At the HSE06-D3//r²SCAN+rVV10 level, thiophene adsorbed on bare monoclinic WO3(001) (non-dissociative adsorption, θ = 0.92 nm⁻²) (remark: not checked against measurements) shows an energy of adsorption, negative when adsorption is favorable of -0.88 eV.

At the ωB97M-V//r²SCAN+rVV10 level, Hf(MeCp)2Me(OMe) adsorbed on α-cristobalite SiO2(101) with 4.9 single silanols per nm² (non-dissociative adsorption, θ = 0.61 nm⁻²) (remark: the same calculation in r2SCAN+rVV10 missed its lab check) shows an energy of adsorption, negative when adsorption is favorable of -1.19 eV.